{"compound": "lanthanum tantalum oxynitride", "space_group": "I212121", "method": "hybrid DFT (HSE06)", "computed E_gap [eV]": 1.84, "measured": "LaTaON2 (perovskite): optical gap = 2.0 eV (powder, from absorption onset wavelength, diffuse reflectance)"}